Computed values

| Formula | Space group | Functional | Remark | Calculated smallest direct gap [eV] | expt. |
|---|---|---|---|---|---|
| orthorhombic Sb₂O₃ | Fdd2 | PBEsol | doubtful | 3.336 | Sb2O3 (orthorhombic, Pccn): optical gap 3.3 eV |